Simulation summary

At the PBEsol level, ScMoGe [P4/nmm] shows a density of 6.85 g/cm³ and a states at Fermi level of 0.69 per eV per atom. According to r2SCAN+rVV10, Li2ZnGeTe4 [I-4] has an energy of formation of -0.59 eV per atom. At the PBEsol level, SrThAu2Ge2 [P-3m1] shows a volume of 23.2 Å³ per atom. At the the Bethe-Salpeter equation (on r2SCAN's bands) level, NaSn2F5 [Ccce] shows a binding energy of the lowest singlet exciton by the Bethe-Salpeter equation of 0.870 eV, a height of the first bright exciton above the lowest singlet of 0.000 meV, a total oscillator strength of the first bright exciton of 5.33 per nm³, a best-polarised oscillator strength of the first bright exciton of 16.0 per nm³ and a height of the lowest singlet exciton above the lowest triplet of 545.2 meV. According to r2SCAN+D3, Na3NbS4 [I-43m] has a net moment of 0.00 μB per atom. According to r2SCAN+rVV10, rutile VO2 [P4_2/mnm] has a width of the clear window above the lowest plasmon of 0.55 eV, a width of the hyperbolic range of photon energy of 0.00 eV, a chroma C* of 22, a lightness L* of 40, a redness a* of -6 and a yellowness b* of -21. At the r2SCAN+rVV10 level, BaHI [P4/nmm] shows a net moment of 0.00 μB per atom. At the r2SCAN level, SrScHO2 [P4/mbm] shows a density of 4.23 g/cm³, an energy above competing phases of 76 meV/atom and a cohesive energy of 5.44 eV/atom. At the r2SCAN level, CuMn2InS4 [Pm] shows a density of 4.05 g/cm³, an energy above competing phases of 31 meV/atom and a cohesive energy of 3.92 eV/atom. According to r2SCAN, GeF3 [R-3] has a bulk modulus of 20 GPa. At the r2SCAN, of the electrons alone, at long wavelengths level, HgMoO4 [C2/c] shows a refractive index of 2.230 and a birefringence of 0.342. According to HSE06, Li2MgGeS4 [P-42m] has a theoretical band gap of 4.30 eV.